Simulation summary

With r2SCAN, we obtain for tetragonal Fe2IrGa intermetallic in P4/mmm a calculated bandgap energy of 0.00 eV.

Calculations on orthorhombic VMo2Cr intermetallic in Cmme with r2SCAN yield a magnetization M of 0.00 Bohr magnetons per atom.

With r2SCAN, we obtain for rhombohedral gold gallium silicide Au2GaSi2 in R-3m (without spin polarization) a V/N of 19.1 Å^3/atom.

With r²SCAN+rVV10, we obtain for CaCd7Al8As8S8 in R3m an E_f of -0.79 eV/atom.